DFT results

tetragonal Zr2O2TeS (space group P4mm, #99) | DFT-r2SCAN | density: 5.71 g/cm³ | cohesive energy: 6.23 eV/atom
LiAs3O4Cl2 (space group Cc) | r2SCAN+rVV10 | density: 3.68 g/cm³ | energy above competing phases: 36 meV/atom | cohesive energy: 3.86 eV/atom
monoclinic K5Ti3O6F5 (space group P2_1, #4) | r2SCAN+rVV10 | density: 3.30 g/cm³ | energy above competing phases: 34 meV/atom | cohesive energy: 5.30 eV/atom
tetragonal BaPt2P4 (space group I4/mmm, #139) | DFT-r2SCAN | density: 7.80 g/cm³ | energy above competing phases: 182 meV/atom | states at Fermi level: 0.33 per eV per atom
trigonal K3Sc(BO3)2 (space group P-3m1, #164) | DFT-r2SCAN | density: 2.79 g/cm³ | energy above competing phases: -14 meV/atom | cohesive energy: 5.67 eV/atom
O3-NaTiO2 (space group R-3m, #166) | DFT-r2SCAN | density: 4.02 g/cm³ | energy above competing phases: -5 meV/atom | cohesive energy: 5.56 eV/atom | states at Fermi level: 0.29 per eV per atom
orthorhombic Cd(NO3)Br (space group Pna2_1, #33) | r2SCAN+rVV10 | density: 4.25 g/cm³ | cohesive energy: 3.39 eV/atom
Th3Cd2C (space group P4132) | DFT-r2SCAN | density: 10.59 g/cm³ | energy above competing phases: 80 meV/atom | cohesive energy: 4.82 eV/atom | states at Fermi level: 0.71 per eV per atom
hexagonal InTaSe2 (space group P-6m2, #187) | r2SCAN+rVV10 | density: 8.40 g/cm³ | energy above competing phases: 26 meV/atom | cohesive energy: 4.82 eV/atom | states at Fermi level: 0.46 per eV per atom
cubic IrBeSi (space group F-43m, #216) | DFT-r2SCAN | density: 9.16 g/cm³ | cohesive energy: 5.61 eV/atom | states at Fermi level: 0.372 per eV per atom
rhombohedral RbP3Te2O12 (space group R-3c, #167) | DFT-r2SCAN | density: 3.54 g/cm³ | energy above competing phases: 53 meV/atom | cohesive energy: 4.64 eV/atom
monoclinic Hg3Sb2F12 (space group C2, #5) | r2SCAN+D4 | density: 5.72 g/cm³ | energy above competing phases: 55 meV/atom
trigonal RbK7GaSn (space group P3m1, #156) | DFT-r2SCAN | density: 1.44 g/cm³ | energy above competing phases: 49 meV/atom | cohesive energy: 1.36 eV/atom | states at Fermi level: 0.70 per eV per atom
Bi2HgTe2Se2 (space group R-3m) | optB88-vdW | density: 7.94 g/cm³
cubic Ti3As (space group Pm-3n, #223) | DFT-r2SCAN | density: 5.70 g/cm³ | cohesive energy: 4.78 eV/atom | states at Fermi level: 0.849 per eV per atom
LiNbF6 (space group R-3) | DFT-r2SCAN | density: 3.33 g/cm³ | energy above competing phases: -84 meV/atom | cohesive energy: 5.04 eV/atom
orthorhombic LiBaSrAu (space group Pmmn, #59) | DFT-r2SCAN | density: 5.10 g/cm³ | cohesive energy: 2.63 eV/atom | states at Fermi level: 0.625 per eV per atom
rhombohedral BiMgI2 (space group R-3m, #166) | rev-vdW-DF2 | density: 5.59 g/cm³ | energy above competing phases: 39 meV/atom